First-principles data

1. chromium vanadium phosphide CrV3P4 (space group #6), (001) biaxial strain, ε = +2%: r2SCAN longest distance from P to its first shell of neighbours 2.910 Å, strain normal to the (001) plane -1.324 %
2. orthorhombic-I ZrO2 (space group #61), ε_biax = +1.6% in the (001) plane, all other strains zero: r2SCAN mean distance to the nearest neighbour 2.111 Å, shortest distance from O to its first shell of neighbours 2.076 Å, longest distance from O to its first shell of neighbours 2.252 Å
3. Nb2CrMn3Ni6 (space group C2/m): r2SCAN (remark: doubtful) formation energy -0.1 eV per atom
4. ordered Ga2CS0.5Se0.5 (space group #82), lattice parameters set to Al4C2SSe values: MS2 calculated band gap 1.6 eV
5. GaBPAs (space group #160): HSE06 (remark: doubtful: it includes the strain energy of another functional's geometry) formation energy 0.0 eV per atom
6. Sn2PtS3Se3 (space group P3m1), -1.6% biaxial strain in the (0001) plane: HSE06+D3 calculated smallest direct gap 1.941 eV, energy relative to the unstrained cell 6.439 meV/atom, mean in-plane stress, positive in tension -2.797 GPa
7. InGa2B2As5 (space group R3m): MACE-MPA-0 (machine-learned potential) elastic constant C44 27.14 GPa, Poisson's ratio (Hill average) 0.314, Vickers hardness (empirical estimate) 4.307 GPa, longitudinal speed of sound in a polycrystal 4.525 km/s, transverse speed of sound in a polycrystal 2.356 km/s, elastic Debye temperature 284.4 K
8. Pd3Ni13 (space group P-6m2), at 5 GPa: PET-OMat-S (machine-learned potential) volume 11 Å³ per atom
9. PdMn2B (space group Cmcm): PET-OMat-S (machine-learned potential) (remark: not the ground state) volume 11 Å³ per atom
10. Hf2IrRhPd2Ga2 (space group #115): PBEsol density of states within about 0.2 eV of the Fermi level 0.601 states/eV per atom
11. CaIn2O4 (space group Fd-3m): MACE-MPA-0 (machine-learned potential) lowest optical phonon at the zone centre (negative if imaginary) 85.65 cm⁻¹
12. barium aluminum tin oxide BaAl2SnO6 (space group #148): r2SCAN calculated band gap 4.2 eV
13. Ba2SO (space group Cc): r2SCAN formation energy -2.5 eV per atom
14. V-Fe-Ni compound V2FeNi3 (space group #123): PBEsol formation energy -0.2 eV per atom
15. TiRuAl5 (space group P4/mmm): LAK density of states within about 0.2 eV of the Fermi level 0.372 states/eV per atom
16. hafnium tantalum nitride Hf3TaN (space group #221): WC volume 17 Å³ per atom
17. CS2 (space group P42/mnm), at 3 GPa: r²SCAN+D3(BJ) lowest optical phonon at the zone centre (negative if imaginary) 86.53 cm⁻¹
18. MgZn8 (space group I4/mmm): r²SCAN+D3(BJ) volume 14 Å³ per atom
19. Ag-Co compound Ag4Co (space group #72), [100] axis strained uniaxially by +1.5%: r2SCAN density of states within about 0.2 eV of the Fermi level 0.417 states/eV per atom, spin polarisation near the Fermi level -36.46 %, largest spin moment on one atom 1.992 μB, energy relative to the unstrained cell 0.432 meV/atom, uniaxial stress, positive in tension 0.625 GPa
20. Sr2TaPt4Si3 (space group P-4m2): PET-OMat-S (machine-learned potential) lowest optical phonon at the zone centre (negative if imaginary) 57.89 cm⁻¹
21. Pd-Ni compound PdNi7 (space group #187): EAM (force field) elastic constant C44 49.10 GPa, Poisson's ratio (Hill average) 0.318, longitudinal speed of sound in a polycrystal 5.152 km/s, transverse speed of sound in a polycrystal 2.660 km/s, elastic Debye temperature 392.1 K
22. CsUO3Br (space group #11): HSE06 calculated band gap 3.6 eV
23. La2Hf2O5Se2 (space group #139), (001) biaxial strain, ε = -0.75%: HSE03 calculated band gap 2.5 eV
24. SrBi2TiO6 (space group R3): TPSSh calculated smallest direct gap 3.879 eV